First-principles data

With r2SCAN+rVV10, we obtain for ordered Sr0.5Ca0.5S in P4/nmm, no. 129 (T = 300 K) a median free path (heat carriers) of 37 nm, a median speed (heat carriers) of 2.9 km/s and a median lifetime (heat carriers) of 12 ps.
With DFT (r2SCAN), we obtain for Ba4Cu2Sc2O9 in Fmmm, no. 69 a mean on site force constant (Ba) of 100 N/m, a mean on site force constant (Cu) of 245 N/m, a mean on site force constant (Sc) of 245 N/m and a mean on site force constant (O) of 145 N/m.
With HSE06 + spin-orbit coupling, we obtain for holes in ScSe2 in C2/m, no. 12 a highest power factor over relaxation time (with a coefficient of at least 100 microvolt per K, 300 K) of 14 ×10¹⁰ W/(m K² s).
Calculations on Hf7ZrO16 in P-1 with DFT (r2SCAN) yield an isochoric specific heat at 298 K of 0.282 J/(g K).
Calculations on ordered Cd0.5Zn0.5S in Cm, no. 8 (T = 300 K) with DFT (r2SCAN) yield a frequency below which heat is carried in 100 nm grains (50%) of 52 cm-1 and a frequency below which heat is carried in 100 nm grains (90%) of 121 cm-1.
Calculations on W3O6(P2O7) in P2_1/m, no. 11 with r2SCAN+U (remark: has imaginary modes; without LO-TO splitting) yield a highest zone-center phonon frequency of 1190 cm-1.
With r2SCAN+U, we obtain for brownmillerite-type Ca2Cr2O5 (T = 300 K) a lattice thermal conductivity (a) of 3.6 W/(m K), a lattice thermal conductivity (b) of 4.0 W/(m K) and a lattice thermal conductivity (c) of 3.5 W/(m K).
Calculations on ordered AlSb0.5As0.5 in P-4m2, no. 115 with r2SCAN and r2SCAN+rVV10 (remark: signs depend on the cell's orientation) yield a Pockels coefficient (r13) of -1.18 pm/V and a Pockels coefficient (r51) of -1.06 pm/V.